First-principles data

r2SCAN meta-GGA predicts that monoclinic ordered Rb0.5K0.5O [C2/c] (+2.25% uniaxial strain along [001], other dimensions held) has a wavenumber of the lowest-lying optical phonon at the Brillouin zone centre (negative if imaginary) of 65.50 cm^-1.

PET-OMAD-S (machine-learned potential) gives NbHf5C6 [P-3m1] a wavenumber of the lowest-lying optical phonon at the Brillouin zone centre (negative if imaginary) of 71.99 cm^-1.

r2SCAN meta-GGA predicts that rhombohedral Ba2LaRuO6 [R-3] (remark: not the ground state; doubtful: two programs disagree under PBEsol) has a wavenumber of the lowest-lying optical phonon at the Brillouin zone centre (negative if imaginary) of 37.46 cm^-1.

HSE06 hybrid DFT gives tetragonal Sr2AuO4 [I4/mmm] a formation energy of -1.55 eV per atom.

r2SCAN meta-GGA predicts that cubic SnAgGe [F-43m] (remark: doubtful) has an average Fermi velocity of 9.560 10⁵ m/s.

HSE06+D3(BJ) predicts that monoclinic LiSO3F [C2/m] (+0.75% biaxial strain in the (001) plane) has a theoretical E_gap of 8.17 eV.

DFT (PBEsol) predicts that rhombohedral perovskite LaGaO3 has a static relative permittivity of 34.3. Measurements on LaGaO3 (perovskite, Pnma) find a static permittivity of 25 (298 K).

GW (G0W0 from PBE) predicts that orthorhombic K2PtS2 [Cmc2_1] (at 4 GPa) has a theoretical E_gap of 2.65 eV.

DFT (PBEsol) gives Ca2Au2PSb [P3m1] (at 1 GPa) (remark: without LO-TO splitting) a highest Γ-point phonon frequency of 216 cm^-1.

DFT (PBEsol) gives SnHf2SiO8 [Cmmm] a mh* (harmonic average over directions) of 1.806 mₑ, a polycrystalline shear modulus in the Voigt-Reuss-Hill approximation of 115.3 GPa, a modulus of elasticity (Hill average) of 296.2 GPa, a polycrystalline Poisson's ratio ν (Hill average) of 0.285 and an isotropic aggregate VP of 6.987 km/s.

HISS gives rhombohedral MnFe2Ni [R-3m] a theoretical E_gap of 0.00 eV.

DFT (PBEsol) gives orthorhombic ordered Mg0.5Zn0.5S [Pna2_1] (+1% biaxial strain in the (001) plane) (remark: without LO-TO splitting) a highest Γ-point phonon frequency of 352 cm^-1.

DFT (PBEsol) gives SrTa2O6 [C2/m] a wavenumber of the lowest-lying optical phonon at the Brillouin zone centre (negative if imaginary) of 102.6 cm^-1, an average lattice thermal conductivity at 300 K of 6.648 W/m·K and an average lattice thermal conductivity of the isotopically pure crystal at 300 K of 6.657 W/m·K.

r2SCAN meta-GGA gives monoclinic ordered Ba0.5Ca0.5S2 [P2/c] a cell volume per atom of 26.6 Å³ per atom.

r2SCAN meta-GGA gives rhombohedral SrCaZrPbO6 [R3] (+1.6% uniaxial strain along [1-100]) a wavenumber of the lowest-lying optical phonon at the Brillouin zone centre (negative if imaginary) of 101.7 cm^-1, an orientationally averaged electronic relative permittivity εr,∞ of 4.572 and a n∞ (orientational average) of 2.138.

rSCAN predicts that orthorhombic TiMoAgAl [Pmmm] has a DOS near EF (about ±0.2 eV) of 0.498 states/eV per atom and an average Fermi velocity of 3.315 10⁵ m/s.

r2SCAN meta-GGA predicts that tetragonal Sr2PtZnN [P4/mmm] has an e-ph resistivity at 300 K (I ∥ ab) of 29.23 μΩ cm, a c-axis resistivity due to electron-phonon scattering at 300 K of 8.050 μΩ cm, an electron-phonon coupling constant λ of 0.399 and a mean free path of electrons at 300 K of 8.062 nm.

DFT (PBEsol) gives orthorhombic Co4AlGa2Ge [Pmmm] a cell volume per atom of 11.5 Å³ per atom.

MACE-MPA-0 (machine-learned potential) predicts that cubic MgY3C [Pm-3m] has a cell volume per atom of 24.5 Å³ per atom.

HSEsol predicts that orthorhombic Sr2ZnBiAs [Cmc2_1] has a cell volume per atom of 30.1 Å³ per atom.

r²SCAN+rVV10 predicts that rhombohedral Cr3N2 [R-3m] has a net magnetic moment μ of 1.30 μB/atom.

SevenNet-0 (machine-learned potential) gives CdSn2As2 [R-3m] (+1.5% shear strain between [11-20] and [1-100]) a wavenumber of the lowest-lying optical phonon at the Brillouin zone centre (negative if imaginary) of 37.03 cm^-1.

PET-OMAD-S (machine-learned potential) gives HfZr2Pt3Sn3 [Amm2] a polycrystalline shear modulus in the Voigt-Reuss-Hill approximation of 57.53 GPa, a modulus of elasticity (Hill average) of 153.0 GPa, a polycrystalline Poisson's ratio ν (Hill average) of 0.330, an isotropic aggregate VP of 4.271 km/s, a polycrystalline transverse sound velocity of 2.151 km/s and a θD^el of 267.6 K.

MACE-MPA-0 (machine-learned potential) predicts that Eu3Sn2Se2Te3 [R3m] has an incompressibility of 39 GPa.